Simulation summary

formula  system  theory  remark  result
amorphous GaZnO_x (Ga/Zn = 1/1)  O atom (bonded to 1 Ga and 3 Zn at 1.88 to 2.27 Å), melt-quench model no. 5, without defects  LAK on r²SCAN geometries  such values missed their lab check; a learned potential made the glass  ¹⁷O quadrupolar coupling constant C_Q -3.57 MHz
amorphous In-Ga oxide (In:Ga = 1:5)  O atom (of a hydroxyl; neighbours Ga at 1.91 Å (which has 4 O), Ga at 2.03 Å (5 O); H at 1.005 Å; 1.0 Å from the defect) at interstitial H (charge -1; as a hydroxyl; nearest metals Ga at 2.5 Å, Ga at 2.5 Å, Ga at 2.6 Å, Ga at 2.6 Å and Ga at 2.9 Å)  LAK on r²SCAN geometries  such values missed their lab check; a learned potential made the glass; metals trap two of the electrons, and in HSE06 such forms are almost never as stable as charge +1; includes a lasting rearrangement of the glass  ¹⁷O quadrupolar coupling constant C_Q 5.69 MHz; EFG asymmetry parameter η 0.42
amorphous GaZnO_x (Ga/Zn = 2/1)  O atom (bonded to 2 Ga and 1 Zn; 3.35 Å from the defect) at an O vacancy (charge 0; the missing O was bonded to 2 Ga and 1 Zn; nearest metals Zn at 1.6 Å, Ga at 1.7 Å, Ga at 2.4 Å, Ga at 3.1 Å and Ga at 3.2 Å)  HSE06 on r²SCAN geometries  such values missed their lab check; a learned potential made the glass; the sign means little, as η is near 1  ¹⁷O quadrupolar coupling constant C_Q 5.28 MHz
amorphous GaZnO_x (Ga/Zn = 5/1)  O atom (bonded to 3 Ga; 3.12 Å from the defect) at interstitial H (charge -1; as a hydroxyl; nearest metals Ga at 2.4 Å, Ga at 2.5 Å, Zn at 2.8 Å, Ga at 2.9 Å and Ga at 3.0 Å)  r2SCAN  such values missed their lab check; a learned potential made the glass; metals trap two of the electrons; includes a lasting rearrangement of the glass  ¹⁷O quadrupolar coupling constant C_Q 6.13 MHz; EFG asymmetry parameter η 0.57
amorphous In-Ga-Zn oxide (In:Ga:Zn = 2:1:3)  O atom (neighbours Ga at 1.86 Å (which has 4 O), Zn at 1.89 Å (4 O), Zn at 2.02 Å (4 O); 3.76 Å from the defect) at an O vacancy holding one H (charge -1; as H on metal; the missing O was bonded to 2 In and 1 Ga; nearest metals Ga at 2.0 Å, In at 2.4 Å, In at 2.4 Å, Zn at 3.1 Å and Ga at 3.1 Å)  r2SCAN  such values missed their lab check; a learned potential made the glass; it may ionize in a larger cell; metals trap two of the electrons, and in HSE06 such forms are almost never as stable as charge +1; includes a lasting rearrangement of the glass; the sign means little, as η is near 1  ¹⁷O quadrupolar coupling constant C_Q 2.94 MHz; EFG asymmetry parameter η 0.95
amorphous In-Ga-Zn oxide (In:Ga:Zn = 2:3:1)  O atom (bonded to 1 In and 2 Ga at 1.84 to 2.08 Å), defect-free, quenched sample 6  LAK on r²SCAN geometries  such values missed their lab check; a learned potential made the glass; the sign means little, as η is near 1  ¹⁷O quadrupolar coupling constant C_Q 3.53 MHz